Simulation summary

Crystal	Symmetry	Case	experimental value	Method	Remark	Result
ScAu4Al	F-43m, No. 216	-	-	DFT-r2SCAN	-	ΔH_f -0.24 eV/atom
Ag5Al	P4/mmm, No. 123	uniaxial strain ε = -0.75% along [100]	-	PET-OMAD-S (machine-learned potential)	without LO-TO splitting	highest Γ-point phonon frequency 250 1/cm
MgGeAs2	Pna21, No. 33	-	-	TASK	-	hole eff. mass (directional harmonic avg.) 0.333 m_0
Ba3HfTiSnO9	P3m1, No. 156	-	-	DFT-PBEsol	-	one-third of the trace of the high-frequency dielectric tensor 5.149; direction-averaged n(0) 2.269; signed birefringence (n_ε − n_ω) -0.012
AgPdSn	Amm2, No. 38	at the lattice parameters of AgInSn	-	DFT (LDA)	-	computed VBM–CBM gap 0.00 eV
LiInSe2	R-3m, No. 166	-	LiInSe2 (Pna21): band gap 2.85 eV	DFT-HSE06	-	computed VBM–CBM gap 1.63 eV
BaGeAs2O8	C2/m, No. 12	(001) plane strained biaxially by -1%	-	DFT-r2SCAN	-	total energy per atom referenced to zero strain 1.742 meV atom⁻¹; mean in-plane normal stress in the tension-positive convention -2.024 GPa
Mg2GeSi	Amm2	-	-	DFT-r2SCAN	-	theoretical density 3.245 g/cm^3; mean NN distance 2.617 Å; cell parameter a 3.709 Å; cell parameter along the b axis 4.089 Å; c-axis lattice parameter 10.08 Å; average of the 9 shortest interatomic distances from the Ge site 2.797 Å
Tl2SnCd2Te4	C2/m, No. 12	-	-	DFT-r2SCAN	-	average of the 4 shortest interatomic distances from the Cd site 2.880 Å
Ta3AlC2 MAX phase	-	uniaxial strain ε = +1% along [0001]	-	r²SCAN+SOC	-	N(E) within ~0.4 eV of E_F 0.165 states/eV per atom; total energy per atom referenced to zero strain 1.372 meV atom⁻¹; stress along the uniaxial loading direction (positive for tension) 3.405 GPa
Ti2PtSi2	P4/mbm	-	-	MS-B86bl	-	N(E) within ~0.2 eV of E_F 0.595 states/eV per atom
NaFeO6Cl	P312, No. 149	-	-	DFT-PBEsol	-	frequency of the lowest Γ-point optical mode (negative values denote imaginary frequencies) 146.4 1/cm
BaPt3Si2	P6/mmm	on the lattice of BaPt3Ge2	-	HSEsol	-	computed VBM–CBM gap 0.00 eV
ZrCoGe2Si2	R3m	-	-	DFT-r2SCAN	-	out-of-plane (c-axis) ρλ product 16.42 10⁻¹⁶ Ω m²
LaYGaGe	C2, No. 5	-	-	DFT-HSE06	-	computed VBM–CBM gap 0.00 eV
TiWNbC3	P3m1, No. 156	-	-	HISS	-	N(E) within ~0.2 eV of E_F 0.254 states/eV per atom; isotropic shear modulus μ (Hill approximation) 245.8 GPa; isotropic Young's modulus in the Voigt–Reuss–Hill (VRH) scheme 598.7 GPa; second-order elastic constant C11 677.6 GPa; second-order elastic constant C12 177.6 GPa; second-order elastic constant C13 209.2 GPa